| Crystal | Symmetry | Functional | Remark | Result |
|---|---|---|---|---|
| Ba$_{3}$VO$_{5}$ | I4/mcm, No. 140 | r²SCAN+U | - | elastic constant (C11) 100 GPa; elastic constant (C12) 58.0 GPa; elastic constant (C13) 63.2 GPa; elastic constant (C33) 136 GPa; elastic constant (C44) 49.9 GPa; elastic constant (C66) 35.0 GPa |
| SrPdPtGe2 | P4/nmm | DFT-r2SCAN | - | elastic constant (C11) 165 GPa; elastic constant (C12) 56.5 GPa; elastic constant (C13) 90.5 GPa; elastic constant (C33) 144 GPa; elastic constant (C44) 44.0 GPa; elastic constant (C66) 22.1 GPa |
| Co$_{2}$P$_{3}$O$_{10}$ | P-1, No. 2 | r²SCAN+U | - | elastic constant (C11) 84.2 GPa; elastic constant (C12) 26.6 GPa; elastic constant (C13) 40.2 GPa; elastic constant (C22) 73.1 GPa; elastic constant (C23) 34.5 GPa; elastic constant (C33) 82.0 GPa |
| Ca$_{2}$MnPtO$_{6}$ | C2/m, No. 12 | r²SCAN+U | - | elastic constant (C11) 311 GPa; elastic constant (C12) 82.7 GPa; elastic constant (C13) 153 GPa; elastic constant (C22) 287 GPa; elastic constant (C23) 146 GPa; elastic constant (C33) 299 GPa |
| Ti$_{6}$O | P-31c, No. 163 | DFT-r2SCAN | elastically unstable | elastic constant (C11) 171 GPa; elastic constant (C12) 171 GPa; elastic constant (C13) 76.8 GPa; elastic constant (C33) 276 GPa; elastic constant (C44) 79.4 GPa; elastic constant (C15) -10.5 GPa |
| V5Si3B | P63/mcm | DFT-r2SCAN | - | elastic constant (C11) 424 GPa; elastic constant (C12) 125 GPa; elastic constant (C13) 114 GPa; elastic constant (C33) 409 GPa; elastic constant (C44) 163 GPa |
| MnCr(PO4)2 | P21/m | r²SCAN+U | - | elastic constant (C46) 18.4 GPa |
| Sr$_{2}$Ir$_{2}$In$_{3}$Sn | Cm, No. 8 | DFT-r2SCAN | - | elastic constant (C46) 0.5 GPa |
| Ba$_{2}$AuGa$_{3}$Sn$_{4}$ | P-4m2, No. 115 | DFT-r2SCAN | - | elastic constant (C11) 65.7 GPa; elastic constant (C12) 52.2 GPa; elastic constant (C13) 33.5 GPa; elastic constant (C33) 81.9 GPa; elastic constant (C44) 29.7 GPa; elastic constant (C66) 18.1 GPa |
| Ti$_{3}$VZn$_{4}$ | Pmmm, No. 47 | DFT-r2SCAN | - | elastic constant (C44) 75.1 GPa; elastic constant (C55) 113 GPa; elastic constant (C66) 111 GPa |
| Zn$_{2}$Sn$_{2}$Sb$_{3}$P | C2, No. 5 | r²SCAN+rVV10 | - | elastic constant (C44) 39.7 GPa; elastic constant (C55) 27.5 GPa; elastic constant (C66) 39.3 GPa; elastic constant (C15) -8.8 GPa; elastic constant (C25) 0.1 GPa; elastic constant (C35) 9.2 GPa |
| MgInBi | Pnma, No. 62 | r²SCAN+rVV10 | - | elastic constant (C44) 12.4 GPa; elastic constant (C55) 18.4 GPa; elastic constant (C66) 18.0 GPa |
| Ba$_{2}$La$_{3}$S$_{6}$ | C2/m, No. 12 | r²SCAN+rVV10 | - | elastic constant (C11) 89.2 GPa; elastic constant (C12) 29.9 GPa; elastic constant (C13) 35.8 GPa; elastic constant (C22) 89.9 GPa; elastic constant (C23) 36.1 GPa; elastic constant (C33) 77.4 GPa |
| Y$_{4}$Ni$_{4}$In | C2/m, No. 12 | DFT-r2SCAN | - | elastic constant (C44) 23.4 GPa; elastic constant (C55) 32.2 GPa; elastic constant (C66) 34.9 GPa; elastic constant (C15) 0.1 GPa; elastic constant (C25) -1.4 GPa; elastic constant (C35) -2.9 GPa |
| Au7Al5 | C2/m | DFT-r2SCAN | - | elastic constant (C11) 186 GPa; elastic constant (C12) 113 GPa; elastic constant (C13) 83.5 GPa; elastic constant (C22) 112 GPa; elastic constant (C23) 76.1 GPa; elastic constant (C33) 136 GPa |
| BaPd4Ga4 | I4/m | DFT-r2SCAN | - | elastic constant (C16) -10.7 GPa |